Q: What does DFT (r2SCAN) give for the (100) surface of RbLi2F3 (I4/mmm) (3.8 Å film)?
A: The surface energy is 0.47 J/m2.